TiCo4Pt [F-43m], neutral Pt vacancy, 24-atom cell
functional: r2SCAN
remark: doubtful
mean radial shift ⟨Δr⟩ of the defect's first neighbours (negative if inward): 0.002 Å
maximum change in position of a host atom: 0.004 Å

ScPdAg [Cmcm], neutral scandium-site vacancy, simulation box of 36 atoms
functional: r2SCAN
mean radial shift ⟨Δr⟩ of the defect's first neighbours (negative if inward): -0.032 Å
maximum change in position of a host atom: 0.222 Å

MoNi9Ga2 [P4/mmm], neutral gallium-site vacancy, simulation box of 48 atoms
functional: r2SCAN
mean radial shift ⟨Δr⟩ of the defect's first neighbours (negative if inward): -0.037 Å
maximum change in position of a host atom: 0.050 Å

BaCu2Al3 [P6/mmm], neutral copper-site vacancy, simulation box of 36 atoms
functional: r2SCAN
mean radial shift ⟨Δr⟩ of the defect's first neighbours (negative if inward): 0.042 Å
maximum change in position of a host atom: 0.073 Å